DFT results

compound & system & theory & remark & result \\
\hline
bare W(110) surface & surface W atom (bonded to 10 W, and to O and C of the adsorbate; level with the adsorbate-free surface's top heavy atom; one of 2 alike) beside reacted tricarbonyl(2,3-dimethylbutadiene)ruthenium (split into C8H10O2Ru (on W) and CO (on W)), coverage = 0.88/nm2 & RPBE ΔSCF on r²SCAN+rVV10 geometries & its lab check passed, but had no case like this; other products may be lower & EB(W 4f7/2) (EF = 0, calibrated to one experimental line) 31.52 eV; XPS chemical shift of W 4f7/2 from the substrate component 0.13 eV \\
pristine (010) facet of Pnma NiSi (smallest lattice constant b) & W atom (in Cl3OW; bonded to O and 3 Cl, and to Si of the surface) of reacted WOCl4 (split into Cl3OW (on Ni and Si) and Cl (on Si)), coverage = 0.89/nm2 & PBEsol ΔSCF on r²SCAN+rVV10 geometries & its lab check passed, but had no case like this; the thin slab distorts; the surface is metastable, as it has a lower form; its calibration, in a metal, may not carry over; other products may be lower; less sure for a transition metal in a compound & EB(W 4f7/2) (EF = 0, calibrated to one experimental line) 32.15 eV \\
amorphous Al2O3 between W(110) electrodes with 6.2 more O per nm² & W atom (bonded to 1 O at 2.27 Å, 8 W at 2.60 to 3.40 Å and 1 Al at 2.73 Å; in the electrode's outer plane) in a stack & PBEsol ΔSCF on r²SCAN geometries & atoms' shifts narrowly missed their lab check; one small model of the interface; the stack has a lower, rebuilt form & EB(W 4f7/2) relative to EF, calibrated to one measured peak 30.99 eV; XPS binding-energy shift of W 4f referenced to the average line in the electrode's interior -0.17 eV; initial-state contribution to the W 4f core-level shift relative to the mean line inside the electrode -0.09 eV; final-state (screening) contribution to the W 4f binding-energy shift, referenced to the electrode-interior average -0.08 eV \\
clean RuAl(110) slab & W atom (bonded to 6 Cl) of intact adsorbed WCl6, coverage = 1.00/nm2 & PBEsol ΔSCF on r²SCAN+rVV10 geometries & its lab check passed, but had no case like this; its calibration, in a metal, may not carry over; at best metastable, as a reacted form is lower; less sure for a transition metal in a compound & EB(W 4f7/2) (EF = 0, calibrated to one experimental line) 32.61 eV \\
amorphous Al2O3 on monolayer WSe2 & mean line of the regular W atoms inside the monolayer WSe2 in a stack & HSE06 ΔSCF on HSE06+D3(BJ) geometries & one small model of the interface & core-level W 4f7/2 binding energy (from the valence band maximum of monolayer WSe2, calibrated to one measured line) 31.75 eV \\
clean β-Si₃N₄(0001) surface & W atom (in F4W; bonded to 4 F, and to N of the surface) of reacted WF6 (split into F4W (on N and Si) and 2 × F (on Si)), coverage = 0.67/nm2 & HSE06 ΔSCF on r²SCAN+rVV10 geometries & its lab check passed, but had no case like this; the surface is metastable, as it has a lower form; its calibration, in a metal, may not carry over; other products may be lower; less sure, as electrons probably drifted into a level that the hole pulls down; functionals disagree widely; less sure for a transition metal in a compound & W 4f7/2 binding energy (referenced to the vacuum level of the adsorbate-free surface, calibrated to one measured line) 42.46 eV \\
metal-insulator-metal stack (monoclinic HfO₂(010), W(110) electrodes, O excess of 5.6 atoms/nm²) & W atom (bonded to 2 O at 2.18 to 2.35 Å and 7 W at 2.59 to 3.15 Å; 2.7 Å from the defect's centre; in the electrode's outer plane) at a W vacancy (in the electrode's outer plane) in a stack & r²SCAN ΔSCF & atoms' shifts narrowly missed their lab check; one small model of the interface & EB(W 4f7/2) relative to EF, calibrated to one measured peak 31.38 eV; EB(W 4f) − mean EB(W 4f, defect-free electrode interior) 0.28 eV \\
AlN(10-10), with one NH2 on each top Al and one H on each top N & W atom (in F5W; bonded to 5 F, and to N of the surface) of the adsorbed product of the step N-H* + WF6 → N-WF5* + HF, coverage 1.08 per nm² & r²SCAN ΔSCF on r²SCAN+rVV10 geometries & its lab check passed, but had no case like this; its calibration, in a metal, may not carry over; the product may have lower forms; less sure, as electrons probably drifted into a level that the hole pulls down; functionals disagree widely; less sure for a transition metal in a compound & W 4f7/2 binding energy (referenced to the vacuum level of the adsorbate-free surface, calibrated to one measured line) 39.41 eV \\